Q: What does LAK on r2SCAN geometries give for a Ga atom (bonded to 4 O; 3.43 Å from the defect) at interstitial H (charge -1; as H on metal; nearest metals In at 1.7 Å, Ga at 2.9 Å, In at 2.9 Å, Ga at 3.4 Å and Ga at 3.5 Å) in reduced-density amorphous InGaZnO4 (ρ = 5.53 g cm⁻³) (remark: such values missed their lab check; a learned potential made the glass; usually not the lowest form at this charge; includes a lasting rearrangement of the glass; the sign means little, as η is near 1)?
A: The NQCC C_Q for Ga-71 is 15.9 MHz.